Simulation summary

Q: What does r²SCAN+rVV10 give for Mg- and Ta-codoped o-HfO2 (Pca2₁), Mg at 6.25% and Ta at 12.5% of the cation sublattice (mechanically free, single Hf26Ta4Mg2O64 SQS, monodomain, long axis as 1, polarization as 3, sign of P taken from the fluorite reference) (remark: not checked against measurements)?
A: The piezoelectric constant d33 is -2.1 pm/V, the piezoelectric constant d31 is -4.2 pm/V, the piezoelectric constant d32 is -1.7 pm/V, the piezoelectric constant d15 is -3.1 pm/V, the piezoelectric constant d24 is 6.6 pm/V and the piezoelectric constant d33,f of a clamped film (along c) is -3.73 pm/V.

Task: estimate the r²SCAN result for wurtzite AlN alloyed with Ti at 2.08% of the metal sites and C at 2.08% of the non-metal sites (zero external stress, random alloy modelled by one Al47TiCN47 SQS, no domain walls) (remark: the same calculation in r2SCAN+rVV10 missed its lab check).
Answer: piezoelectric constant d33 5.2 pm/V, piezoelectric constant d31 -2.1 pm/V, piezoelectric constant d15 -2.3 pm/V and piezoelectric constant d33,f of a clamped film (along c) 3.99 pm/V

Q: What does HSE give for polar orthorhombic Hf0.5Zr0.5O2 whose cation sites are 6.25% Al and 3.12% Ce, with 1.56% of the O sites vacant to compensate (mechanically free, single Zr15Hf14Al2CeO63 SQS, monodomain, long axis as 1, polarization as 3, sign of P taken from the fluorite reference) (remark: not checked against measurements)?
A: The piezoelectric constant d33 is -2.3 pm/V, the piezoelectric constant d31 is -3.9 pm/V, the piezoelectric constant d32 is -1.9 pm/V, the piezoelectric constant d15 is -3.7 pm/V, the piezoelectric constant d24 is 8.6 pm/V and the piezoelectric constant d33,f of a clamped film (along c) is -3.83 pm/V.

Q: What does r²SCAN+rVV10 give for polar orthorhombic ZrO2 whose cation sites are 6.25% Al and 3.12% Si, with 1.56% of the O sites vacant to compensate (mechanically free, single Zr29Al2SiO63 SQS, monodomain, long axis as 1, polarization as 3, sign of P taken from the fluorite reference) (remark: not checked against measurements; the polar phase is strongly distorted)?
A: The piezoelectric constant d33 is -2.0 pm/V, the piezoelectric constant d31 is -0.2 pm/V, the piezoelectric constant d32 is -4.2 pm/V, the piezoelectric constant d15 is -4.7 pm/V, the piezoelectric constant d24 is 14.2 pm/V and the piezoelectric constant d33,f of a clamped film (along c) is -3.66 pm/V.

Q: What does r²SCAN+rVV10 give for In-doped wurtzite Ga0.75Sc0.25N with In on 4.17% of cation sites (zero external stress, random alloy modelled by one Ga34Sc12In2N48 SQS, no domain walls) (remark: this method missed its lab check)?
A: The piezoelectric constant d33 is 9.2 pm/V, the piezoelectric constant d31 is -3.7 pm/V, the piezoelectric constant d15 is -3.6 pm/V and the piezoelectric constant d33,f of a clamped film (along c) is 5.77 pm/V.

Q: What does DFT-LDA give for ZrO2 (polar orthorhombic Pca2₁) doped with Al on 18.8% of the cation sublattice and charge-balanced by vacancies on 4.69% of O sites (mechanically free, single Zr26Al6O61 SQS, monodomain, long axis as 1, polarization as 3, sign of P taken from the fluorite reference) (remark: not checked against measurements; the polar phase is strongly distorted; functionals disagree widely)?
A: The piezoelectric constant d33 is -1.1 pm/V and the piezoelectric constant d33,f of a clamped film (along c) is -1.26 pm/V.

Q: What does DFT-LDA give for w-AlN with Zn at 18.8% of the metal sites and charge-balancing vacancies at 6.25% of the N sites (zero external stress, random alloy modelled by one Al39Zn9N45 SQS, no domain walls) (remark: the same calculation in r2SCAN+rVV10 missed its lab check)?
A: The piezoelectric constant d33 is 7.0 pm/V, the piezoelectric constant d31 is -2.9 pm/V, the piezoelectric constant d15 is -3.7 pm/V and the piezoelectric constant d33,f of a clamped film (along c) is 5.00 pm/V.

Q: What does DFT-LDA give for hexagonal wurtzite Al0.67Sc0.33N with 2.08% anion-site P doping (zero external stress, random alloy modelled by one Al32Sc16PN47 SQS, no domain walls) (remark: the same calculation in r2SCAN+rVV10 missed its lab check)?
A: The piezoelectric constant d33 is 27.6 pm/V, the piezoelectric constant d31 is -9.7 pm/V, the piezoelectric constant d15 is -2.6 pm/V and the piezoelectric constant d33,f of a clamped film (along c) is 14.10 pm/V.

Task: estimate the DFT-LDA result for polar orthorhombic (Pca21) ZrO2 with Ga on 3.12% of the cation sites and Nb on 3.12% of the cation sites (stress-free, one quasi-random Zr30GaNbO64 cell, single domain, axis 1 the long one and 3 along the polarization as counted from fluorite) (remark: not checked against measurements).
Answer: piezoelectric constant d33 -3.4 pm/V, piezoelectric constant d31 -1.8 pm/V, piezoelectric constant d32 -3.1 pm/V, piezoelectric constant d15 -2.7 pm/V, piezoelectric constant d24 10.3 pm/V and piezoelectric constant d33,f of a clamped film (along c) -5.04 pm/V

Task: estimate the GGA-PBEsol result for (Be, Si)-codoped w-GaN with Be on 12.5% and Si on 12.5% of cation sites (zero external stress, random alloy modelled by one Ga36Be6Si6N48 SQS, no domain walls) (remark: the same calculation in r2SCAN+rVV10 missed its lab check).
Answer: piezoelectric constant d33 2.1 pm/V, piezoelectric constant d31 -1.2 pm/V, piezoelectric constant d15 -2.6 pm/V and piezoelectric constant d33,f of a clamped film (along c) 1.52 pm/V

Task: estimate the DFT-LDA result for wurtzite AlN with Zn on 12.5% of the cation sites and W on 4.17% of the cation sites (stress-free, one quasi-random Al40Zn6W2N48 cell, single domain) (remark: the same calculation in r2SCAN+rVV10 missed its lab check).
Answer: piezoelectric constant d33 7.9 pm/V, piezoelectric constant d31 -3.1 pm/V, piezoelectric constant d15 -3.4 pm/V and piezoelectric constant d33,f of a clamped film (along c) 5.63 pm/V

Q: What does r²SCAN give for (Li, Al)-codoped w-ZnO with Li on 16.7% and Al on 16.7% of cation sites (zero external stress, random alloy modelled by one Zn32Li8Al8O48 SQS, no domain walls) (remark: the same calculation in r2SCAN+rVV10 missed its lab check)?
A: The piezoelectric constant d33 is 12.1 pm/V, the piezoelectric constant d31 is -5.6 pm/V, the piezoelectric constant d15 is -11.1 pm/V and the piezoelectric constant d33,f of a clamped film (along c) is 6.83 pm/V.